Computed values

Formula	Method	Remark	E<sub>a</sub>,app along the proposed path (gas-phase reactant as reference) [eV]
the reaction NiCp(NO)* → Ni(NO)* + (Cp)* on Al-terminated NiAl(100)	rev-vdW-DF2	this method missed its lab check; it probably has a faster way to split; no saddle, and the path may rise further	-3.54